First-principles data

HSE06 predicts that monoclinic AsNaO5Ti (space group #9) has a theoretical energy gap of 4.8 eV.
r2SCAN+rVV10 gives Ga2Te5 (space group I4/m) (remark: without LO-TO splitting) a highest optical phonon frequency at Γ of 235 cm-1.